Simulation summary

HSE06@PBE gives the (010) surface of Ge₂SiN₄ in P2₁/m, no. 11 (7.5 Å thin film) a computed smallest direct gap of 2.222 eV.
optB88-vdW gives Zr₈CN₇ in C2/m, no. 12 a density of states within about 0.4 eV of the Fermi level of 0.305 states/eV per atom.
PBEsol gives the (101̄0) surface of NiPd in R3̄m, no. 166 (4.6 Å thin film) a magnetic moment of 0.6 μB/atom.
PBE predicts that the (100) surface of Cd₃SSeTe in Imm2, no. 44 (6.6 Å thin film) has a computed band gap of 1.2 eV.
PBEsol+SOC predicts that a sheet of Pb5Ge3Se8 has an electron effective mass of 0.29 m_e.
PBEsol predicts that Nb substituting for Hf in Mn2HfTiO6 in R3 (1 in 4) has a net spin moment of the cell of 1 μB and a largest spin moment on one atom of 4.433 μB.
Measurements on HfSrO3 (cubic perovskite, Pm-3m) find a band gap of 6.1 eV. r²SCAN predicts that tetragonal HfSrO₃ in I4/mcm, no. 140 has a computed band gap of 4.7 eV.
PBE predicts that a nanosheet of SnHfZr₂Te₈ in P2/m, no. 10 (1 layer thick) has a density of states within about 0.2 eV of the Fermi level of 0.291 states/eV per atom.
revPBE predicts that a film, in (101) orientation, of TiH₂ (t ≈ 8 Å, outermost H atoms replaced with F) has a density of states within about 0.2 eV of the Fermi level of 0.519 states/eV per atom.
PET-OMat-S (machine-learned potential) predicts that a nanosheet of CrVO₂Br₂ has an energy of mixing from VOBr and CrOBr as such sheets of 1.177 meV/atom.
PBE predicts that the (100) surface of TiNbSi2 in Immm (3.6 Å film) has a mean distance to the nearest neighbour of 2.543 Å, a distance between the film's outermost nuclei of 1.924 Å and a shortest distance between two atoms of 2.534 Å.
LDA predicts that NaLiTaNbO6 in R3 (remark: doubtful) has a hole mass (harmonic mean over directions) of 2.568 m_e.
PET-MAD-S 1.6 (machine-learned potential) gives AlB₃N₃P in Cm, no. 8 a volume of 10 Å³/atom.
r²SCAN predicts that the Si_Sb defect (next to 4 Ga) in AlGa₂AsSb₂ in C2, no. 5 (1/10 substitution) has a lattice constant a of 5.959 Å, a lattice constant b of 17.82 Å, a lattice constant c of 4.206 Å, a mean distance from the doped site to its 4 nearest neighbours of 2.403 Å and a change in volume per atom of -1.878 %.
When Si (diamond, Fd-3m) is measured, the vacancy formation energy is 3.85 eV. SevenNet-0 (machine-learned potential) predicts that the V_Si[0] defect in Si-III (32-site supercell, all Δμ = 0 relative to the elemental phases) has a formation energy of 1.2 eV.
PET-MAD-S 1.6 (machine-learned potential) gives ZrTi4N5 in Immm a lowest optical phonon at the zone centre (negative if imaginary) of 153.1 cm⁻¹.